Computed values

We ran rev-vdW-DF2 on MoF3 (space group R-3c) (remark: has imaginary modes; open d shells are described poorly without a U) and found that its shortest F-F distance is 2.870 Å and its shortest F-Mo distance is 2.053 Å.